Q: What does GGA-PBEsol give for hexagonal HfTe (P-6m2, no. 187)?
A: The elastic shear modulus is 64 GPa and the E-modulus is 161 GPa.